Simulation summary

When CaLaPdCu (Amm2) is calculated with MACE-MPA-0 (machine-learned potential) (remark: without LO-TO splitting), the highest optical phonon frequency at Γ is 155 cm^-1.
We ran rVV10 on PtTa$_2$S$_3$Se$_3$ (P3m1) (remark: without LO-TO splitting) and found that its highest optical phonon frequency at Γ is 331 cm^-1.
When NiPtAg$_2$O$_4$ (P2/m) (uniaxial [010] strain of +1.5%) is calculated with PET-OMat-S (machine-learned potential) (remark: without LO-TO splitting), the highest optical phonon frequency at Γ is 612 cm^-1.
When Ta$_2$V$_2$CN (P-3m1) is calculated with DFT-HSE06 (remark: without LO-TO splitting), the highest optical phonon frequency at Γ is 721 cm^-1.